Crystal, Space group, Method, HSE06 adsorption energy of OH [eV]
tetragonal BFO (100), -, the study of adsorption in HSE06 (starting from r2SCAN's structures), 0.85
orthorhombic indium molybdate (010), -, the study of adsorption in HSE06 (starting from r2SCAN's structures), 2.20
rhombohedral La₃YO₆ (213̄4), R3̄, the study of adsorption in HSE06 (starting from r2SCAN's structures), 1.33
monoclinic NbV₃O₈ (110), Cm, the study of adsorption in HSE06 (starting from r2SCAN's structures), -0.62